Calculated properties

TiN(100) slab with N/Ti termination and an adsorbed layer of N atoms, surface cell area 1.07 nm²
functional: r²SCAN+rVV10//rev-vdW-DF2
remark: not checked against measurements; the surface itself rearranges
E_form per adsorbate (mean, 3.7 nm⁻², N2(g) reference): 0.88 eV
E_form per adsorbate (mean, 5.6 nm⁻², N2(g) reference): 0.96 eV
E_form per adsorbate (mean, 7.5 nm⁻², N2(g) reference): 1.00 eV
E_form per adsorbate (mean, 9.3 nm⁻², N2(g) reference): 1.01 eV
E_form per adsorbate (mean, 11.2 nm⁻², N2(g) reference): 1.04 eV

aqueous cleavage of the Si-O bond of Si(OH)-O at a bridgehead of the cage Si(OSiH2O)3SiH (a cluster model of SiO2) by F⁻, with 3 extra explicit water molecules and 1 M etchant, via an associative route
functional: LC-ωPBE-D3(BJ)/SMD//B3LYP-D4
remark: this method missed its lab check; the change with temperature is unreliable
log10 of the per-bond transition state theory rate in s⁻¹ at 80 °C in 1 M etchant: 1.0

Si-N bond breaking in silicon nitride (modeled by the cluster Si(NHSiH3)3-NH2) by an aqueous F⁻/NH4⁺ etchant, 3 additional explicit water molecules, 1 M preassociated etchant, associative pathway
functional: PBE0-D3(BJ)/SMD//B3LYP-D4
remark: this method missed its lab check
complexation free energy at 25 °C (reactant complex minus separated reactants): 22.5 kJ/mol
ΔG‡(TS1) vs. separated reactants (Si–F formation, 25 °C): 49.2 kJ/mol
ΔG(separated reactants → intermediate adduct) at 25 °C: -7.0 kJ/mol
free energy of the second transition state (Si–N bond breaking) relative to the isolated reactants at 25 °C: 14.8 kJ/mol
relative Gibbs energy of the post-reaction complex (25 °C, separated reactants as zero): -14.7 kJ/mol

peroxo defect of charge +2 arising from hole self-trapping in noncrystalline In-Zn oxide (In:Zn molar ratio 2:1), mean of sites at the valence band edge, Fermi level at the conduction band edge, with respect to the perfect film
functional: DD-PBE0
remark: a learned potential made the glass; not checked against measurements, and a related check on crystals missed
formation energy of the defect in the +2 charge state: 2.77 eV